DD-PBE0 on HSE06 geometries gives Cr_La in A-type La₂O₃ (spin-3/2 center with charge 0, near-Cs symmetry) a summed spin population Σρ(Cr) of 2.78 electrons, a summed spin population Σρ(La) of 0.03 electrons and a summed spin population Σρ(O) of 0.19 electrons.
HSE06 hybrid DFT predicts that Cr on Sn's site in rutile SnO2 (space group P42/mnm) (charge 0, spin 1, about D2h symmetry) has a summed spin population Σρ(Cr) of 2.05 electrons, a summed spin population Σρ(O) of -0.08 electrons and a summed spin population Σρ(Sn) of 0.03 electrons.